First-principles data

| formula | space group | case | theory | remark | result |
|---|---|---|---|---|---|
| W3Ti2N5 | P-6m2 | oxygen incorporated on the nitrogen sublattice (site 2 of 3), substitution level 1/20 | MS-PBEl | - | density of states N(E) averaged over approximately E_F ± 0.4 eV 0.328 states/eV per atom |
| pyrite-type SiN2 | - | ruthenium incorporated on the silicon sublattice, substitution level 1/16 | HSE06 | doubtful: it includes the strain energy of another functional's geometry | ΔE_sub 5.09 eV |
| Al3Ga2InAs6 | R3 | - | DD-RSH-CAM+SOC | - | theoretical largest eigenvalue gap in the neighborhood of the Fermi level 1.641 eV; theoretical HOMO-LUMO energy gap ΔE_HL 1.641 eV |
| SnTaK2O6 | Fm-3m | neutral tin interstitial, 30-atom cell, μ_i = μ_i(pure element) | PBEsol | doubtful | E_f -0.17 eV |
| Al6GaN3P4 | R3m | neutral missing aluminum atom (site 5 of 6), 42-atom cell, μ_i = μ_i(pure element) | PET-OMat-S (machine-learned potential) | - | E_f 2.98 eV |
| hexagonal perovskite rubidium cobalt trichloride(11-20) slab | - | film thickness 10.4 Å | r2SCAN | - | net spin moment 0.60 Bohr magnetons per atom |
| In2YKI6 | R3 | neutral missing iodine atom (4-fold site), periodic cell with 30 atoms | DSH | - | theoretical HOMO-LUMO energy gap ΔE_HL 2.097 eV; total spin moment m_s of the cell 1 μB; max. atomic spin moment m_s 0.323 μB |
| La3In2Ga2 | C2/m | (010) surface, 10.4 Å film | r2SCAN+SOC | doubtful: it includes the strain energy of another functional's geometry | surface energy γ 0.97 J/m² |
| Ni3CoFe2 | Cmmm | neutral missing cobalt atom, 36-atom cell, μ_i = μ_i(pure element) | r2SCAN | - | E_f 1.85 eV |
| Ta3As | P1 | - | r2SCAN | - | density of states N(E) averaged over approximately E_F ± 0.4 eV 0.541 states/eV per atom |
| FeCoNi4S8 | I-4m2 | neutral S vacancy (next to 1 Fe and 3 Ni), 28-atom cell | r2SCAN+rVV10 | doubtful | density of states N(E) averaged over approximately E_F ± 0.4 eV 0.439 states/eV per atom; DOS spin polarization near E_F -46.76 %; total spin moment m_s of the cell 5.58 μB; max. atomic spin moment m_s 3.188 μB |
| SnTaS2Se2 | P-3m1 | antimony incorporated on the sulfur sublattice, substitution level 1/8 | r2SCAN+D3(BJ) | - | ΔE_sub 2.31 eV |
| MoW2Ta | Imm2 | - | MACE-MPA-0 (machine-learned potential) | without LO-TO splitting | ω_max(Γ) 229 cm⁻¹ |
| Ga2Cd3GeO8 | Cm | neutral missing cadmium atom (site 2 of 3), periodic cell with 28 atoms | LDA | - | theoretical largest eigenvalue gap in the neighborhood of the Fermi level 0.498 eV; theoretical HOMO-LUMO energy gap ΔE_HL 0.000 eV |
| Ba2GeSe4 | P21/m | - | B1WC | - | theoretical largest eigenvalue gap in the neighborhood of the Fermi level 2.459 eV; theoretical HOMO-LUMO energy gap ΔE_HL 2.459 eV |
| MgPtAs | F-43m | - | LDA | doubtful: it includes the strain energy of another functional's geometry | E_form -0.56 eV per atom |